Calculated properties

1. Y2Co4In3 [P-3m1]: GGA-PBEsol average volume per atom 17.0 Å^3/atom